{"compound": "tetragonal V₂Ru₄ZnSi", "space_group": "P4/nmm, No. 129", "system": "+4.5% biaxial strain in the (100) plane", "method": "DFT (PBEsol)", "calculated band gap [eV]": 0.0}
{"compound": "CsPbSiO3F", "space_group": "P-6m2", "method": "HSE06 hybrid DFT", "density [g/cm³]": 5.029, "mean distance to the nearest neighbour [Å]": 2.024, "lattice constant a [Å]": 5.832, "lattice constant c [Å]": 4.879, "mean distance from the Si site to its 3 nearest neighbours [Å]": 1.564}